compound, case, functional, remark, result
Si, "Co interstitial neighboring a substitutional Zn atom (Co_{i}–Zn_{Si}), total spin moment of 0 μB in the +1 charge state and 1 μB in the 0 charge state", DD-r2SCAN, may be a broken-symmetry spin state; the spin is unsure, mass-weighted displacement ΔQ between the charge states (+1/0) 1.36 amu^½ Å; largest displacement of an atom between the charge states (+1/0) 0.10 Å
a free-standing (100) film of 6 cation layers cut from polar orthorhombic (Pca21) ZrO2, "polar axis c, 1×2 cell, bare, doped with 1 La for Zr and 1 F for O per 51 Å² cell, dopants in the second cation layer", one-shot HSE06 on r2SCAN+rVV10 orbitals and geometries, the same calculation in r2SCAN+rVV10 missed its lab check, segregation energy from the film's middle (negative if favorable) -0.525 eV per La